Calculated properties

Task: estimate the OFR2 result for NiAu3 in P6_3/mmc.
Answer: volume 15.5 Å3/atom